Calculated properties

NiMnZr [Imma] by DFT-r2SCAN => interband ε_2 at 0.5 eV 55, interband ε_2 at 0.75 eV 44, interband ε_2 at 1 eV 41, interband ε_2 at 1.25 eV 37, interband ε_2 at 1.5 eV 36, interband ε_2 at 2 eV 23
Mn2CrGa [P4/mmm] by DFT-r2SCAN => interband ε_2 at 0.5 eV 28, interband ε_2 at 0.75 eV 22, interband ε_2 at 1 eV 20, interband ε_2 at 1.25 eV 38, interband ε_2 at 1.5 eV 27, interband ε_2 at 2 eV 17
Bi₃Pd₄Ba₂Li [P4̄m2] by r²SCAN+rVV10 => interband ε_2 at 0.5 eV 46, interband ε_2 at 0.75 eV 31, interband ε_2 at 1 eV 23, interband ε_2 at 1.25 eV 17, interband ε_2 at 1.5 eV 14, interband ε_2 at 2 eV 9.3
TaCr2 [P63/mmc] by DFT-r2SCAN => interband ε_2 at 3 eV 24, interband ε_2 at 5 eV 12
AlCoFe₂ [Pmmm] by DFT-r2SCAN => interband ε_2 at 0.5 eV 43, interband ε_2 at 0.75 eV 39, interband ε_2 at 1 eV 29, interband ε_2 at 1.25 eV 25, interband ε_2 at 1.5 eV 23, interband ε_2 at 2 eV 16
Ga₃Ru₂Ca₂ [C2/m] by DFT-r2SCAN => interband ε_2 at 3 eV 9.7, interband ε_2 at 5 eV 6.2
Zn₃Pd₂ [R3̄m] by DFT-r2SCAN => interband ε_2 at 3 eV 7.0, interband ε_2 at 5 eV 7.3
MnCaGe₃ [P6₃/mmc] by DFT-r2SCAN => interband ε_2 at 3 eV 19, interband ε_2 at 5 eV 7.8
ordered Sr₀.₅Ca₀.₅PdSn₂ [Amm2] by DFT-r2SCAN => interband ε_2 at 0.5 eV 36, interband ε_2 at 0.75 eV 29, interband ε_2 at 1 eV 16, interband ε_2 at 1.25 eV 15, interband ε_2 at 1.5 eV 15, interband ε_2 at 2 eV 16
Nb4SnC2As [P-6m2] by DFT-r2SCAN => interband ε_2 at 3 eV 14, interband ε_2 at 5 eV 12
AgCu₅ [Cmmm] by DFT-r2SCAN => interband ε_2 at 3 eV 6.3, interband ε_2 at 5 eV 5.9
Co₂ZrSiB [I4mm] by DFT-r2SCAN => interband ε_2 at 0.5 eV 53, interband ε_2 at 0.75 eV 30, interband ε_2 at 1 eV 25, interband ε_2 at 1.25 eV 28, interband ε_2 at 1.5 eV 25, interband ε_2 at 2 eV 17
Ti4RhIn3 [P4/mmm] by DFT-r2SCAN => interband ε_2 at 0.5 eV 35, interband ε_2 at 0.75 eV 38, interband ε_2 at 1 eV 40, interband ε_2 at 1.25 eV 33, interband ε_2 at 1.5 eV 26, interband ε_2 at 2 eV 19
Cu₆ZrSc [Pmm2] by DFT-r2SCAN => interband ε_2 at 3 eV 13, interband ε_2 at 5 eV 13
BiZn₄Ag₈ [I4/mmm] by DFT-r2SCAN => interband ε_2 at 3 eV 11, interband ε_2 at 5 eV 3.3
Ir₂YLaP₂O₂ [P4mm] by DFT-r2SCAN => interband ε_2 at 3 eV 8.2, interband ε_2 at 5 eV 5.6